Computed values

α-AlF3(01-12) at its sixfold site, ligand transfer F* + Si(CH3)3(NMe2) → NMe2* + SiF(CH3)3, which hands NMe2 to a top Al atom (originally bonded to 6 F), 1.92 nm² cell
functional: RPBE//r²SCAN+rVV10
remark: not checked against measurements
energy of adsorption before the reaction step (negative if bound): 0.55 eV
reaction energy from the separated reactants to the separated products: 0.62 eV
E(adsorbed products) − E(separated reactants): 0.25 eV
desorption energy of the gaseous reaction product: 0.37 eV
energy of reaction from isolated reactants to desorbed products, with the surface in its most stable structure found: 0.52 eV

reaction Ir(C2H4)2(Cp)* → Ir(C2H4)2* + (Cp)* on Ir(211)
functional: r²SCAN+rVV10//rev-vdW-DF2
remark: the same calculation in rev-vdW-DF2 missed its lab check; an adsorbate's ring lies on the surface, and has nearly left its metal; the saddle has no imaginary mode on a rigid slab; it probably has a faster way to split
energy barrier for the surface reaction from the adsorbed initial state: 0.01 eV

HfN (space group Fm-3m), vacancy-mediated Sn diffusion, on N's site, paired with a vacancy of N
functional: optB86b-vdW on r²SCAN geometries
remark: not checked against measurements
binding energy of the solute–vacancy pair (positive values mean binding): 0.33 eV

H_i near the Si3N4/GaN(1-100) interface, 3.4 Å into the amorphous Si3N4 from interface 2, bonded to 1 N at charge +1, bonded to 1 Si at charge -1
functional: HSE06
remark: one site in one model
total spin magnetisation in charge state -1: 0.00 μ_B
H–Si bond length, the shortest bond of the H atom, in charge state -1: 1.425 Å
q_IAO(H), charge state -1: -0.15 e

low-density a-InGaZnO4 (ρ = 5.53 g/cm³), O atom (bonded to 2 Ga and 1 Zn; 3.46 Å from the defect) at an O vacancy (charge +2; the missing O was bonded to 1 In, 1 Ga and 2 Zn; nearest metals Zn at 1.5 Å, Ga at 2.3 Å, In at 2.4 Å, Ga at 3.2 Å and Zn at 3.3 Å)
functional: r2SCAN
remark: such values missed their lab check; a learned potential made the glass
¹⁷O quadrupolar coupling constant C_Q: 5.00 MHz
ηQ: 0.74

Mo(110) with half a monolayer of O adsorbed at three-fold hollows in a (2×1) pattern, surface Mo atom (bonded to O and 10 Mo, and to Cl of the adsorbate; 1.0 Å below the adsorbate-free surface's top heavy atom; one of 2 alike) beside intact adsorbed HfCp2Cl2, coverage 0.89 per nm²
functional: r²SCAN+rVV10
length of the Mo–O bond: 2.20 Å
min. Mo-Mo bond distance: 2.56 Å
longest Mo-Mo bond distance: 3.28 Å
molybdenum–chlorine bond distance to the adsorbate: 2.62 Å

the reaction Ti(CH3)Cl3* → Ti(CH2)Cl3* + H* on Si-terminated C54-TiSi2(111) precovered with 8.8 Si per nm², 1.36 nm² cell
functional: RPBE//rev-vdW-DF2
remark: only an estimate, as no saddle converged; the reactant is unbound in this method, so this means little
energy barrier for the surface reaction from the adsorbed initial state: 0.89 eV

the gas-phase ligand exchange MoO2F2 + Al(N(CH3)2)3 → MoO2(N(CH3)2)F + Al(N(CH3)2)2F
functional: collision theory for hard spheres 5 Å across
remark: not checked against measurements; no saddle was found, and the real rate may be far lower; the pair may be trapped as a complex
upper limit to log₁₀ k at 100 °C (high-pressure limit, k in cm³ molecule⁻¹ s⁻¹): -9.6
upper limit to log₁₀ k at 200 °C (high-pressure limit, k in cm³ molecule⁻¹ s⁻¹): -9.6
upper limit to log₁₀ k at 300 °C (high-pressure limit, k in cm³ molecule⁻¹ s⁻¹): -9.5
upper limit to log₁₀ k at 400 °C (high-pressure limit, k in cm³ molecule⁻¹ s⁻¹): -9.5

antiparallel MgCl2/HfS2 heterobilayer with AbC BaC stacking (MgCl2 on top), sites lettered from the bottom, anions in capitals, strained to a common lattice
functional: rev-vdW-DF2
remark: not checked against measurements
E_tot − E_tot(AbC AcB stacking): 7.20 meV per unit cell
interlayer distance between facing atomic planes: 3.117 Å
electrostatic potential difference (vacuum above minus vacuum below): 74.9 mV
interlayer shear mode (SM) frequency for rigid layers: 15.4 cm⁻¹
rigid-layer breathing mode frequency: 37.7 cm⁻¹

amorphous CaMgSi2O6, one H2O molecule, at one cell's lowest site, centred 1.84 Å from the nearest atom of the undisturbed glass, closest contact H to O 1.55 Å
functional: PBE0-D3(BJ) on r²SCAN+rVV10 geometries
remark: not checked against measurements; a learned potential made the glass; bonds of the glass change; for the intact gas, which may also react with the glass
energy of solution from the gas phase (negative if energetically favourable): -1.33 eV

amorphous In-Ga-Zn-O (In:Ga:Zn = 1:4:1), In atom (with a share of the trapped electrons; neighbours O at 2.09, 2.14, 2.31 and 2.47 Å; nearest metal Ga at 2.91 Å; 2.96 Å from the defect) at interstitial H (charge -1; as a hydroxyl; nearest metals Ga at 2.4 Å, In at 2.4 Å, Ga at 2.5 Å, Zn at 2.6 Å and Ga at 2.7 Å)
functional: r2SCAN
remark: not checked against measurements; a learned potential made the glass; metals trap two of the electrons, and in HSE06 such forms are almost never as stable as charge +1; without the cell's charged background, about 0.2 eV higher per unit of positive charge; with the core hole its sign may differ
In 1s BE shift (initial state only) vs. mean In BE of the defect-free film: 0.27 eV
defect-induced initial-state shift in the In 1s binding energy of the same atom: 0.14 eV

a bilayer of PtSSe (S-Pt-Se from the bottom) in AbC BcA stacking, sites lettered from the bottom, anions in capitals
functional: optB86b-vdW
remark: not checked against measurements; sensitive to the choice of valence shells
ΔE relative to AbC AbC stacking: 49.15 meV per unit cell
interlayer distance between facing atomic planes: 3.017 Å

thermal ALD of NiSi on Ni/Si-terminated NiSi(111) from Ni(dmap)2, then Si3H8, doses: 10 Pa for 2 s then 100 Pa for 10 s, with 5 s purges, dmap: 1-dimethylamino-2-propoxide
functional: a mean-field microkinetic model on r²SCAN+rVV10//rev-vdW-DF2 (worse than guessing on published processes)
remark: this model missed its lab check; the precursor already loosens a ligand as it lands; the model has no sink for the precursor's carbon, so any that stays limits growth; saturation is unsure, as dense layers rebuild the surface; no growth of NiSi, with solid SiO2 favoured; that may be false, as this functional puts deposition too far uphill
net Ni atom uptake per ALD cycle at 100 °C: 0.00 atoms/nm²
net Si atom uptake per ALD cycle at 100 °C: 0.00 atoms/nm²
net Ni atom uptake per ALD cycle at 400 °C: 0.00 atoms/nm²
net Si atom uptake per ALD cycle at 400 °C: 0.00 atoms/nm²

SiH2Cl2* → SiHCl2* + H* on Co/Si-terminated CoSi(100) with 3.4 preadsorbed CH2CHCH2 per nm², 1.17 nm² cell
functional: harmonic transition-state theory on optB88-vdW//rev-vdW-DF2
remark: the same calculation in rev-vdW-DF2 missed its lab check on clean surfaces' barriers; the layer rearranges into a higher form than its reference, and a lower one may exist; an adsorbed state may be short-lived; it may split as it lands
log10 of the rate constant of the forward reaction in s⁻¹ at 200 °C: 11.4
log10 of the rate constant of the forward reaction in s⁻¹ at 300 °C: 11.7
log10 of the rate constant of the forward reaction in s⁻¹ at 400 °C: 12.0

monoclinic HfO2, Hf-site Y paired with H at an interstitial site, net spin 0 μB at charge 0 and 1 μB at charge -1
functional: HISS + one-dimensional multiphonon theory with HSE06 coupling
remark: one charge is never the lowest (negative U); from an extrapolated curve; such values missed their lab check badly, and real capture can be far faster
direct nonradiative multiphonon electron capture cross section at T = 300 K, initial charge state 0: 6.6e-16 cm²

amorphous In-Zn oxide (In:Zn = 2:1), O atom (bonded to 3 In and 1 Zn at 1.99 to 2.31 Å), defect-free, quenched sample 8
functional: r2SCAN
remark: such values missed their lab check; a learned potential made the glass; the sign means little, as η is near 1
¹⁷O quadrupolar coupling constant C_Q: 2.54 MHz
ηQ: 0.97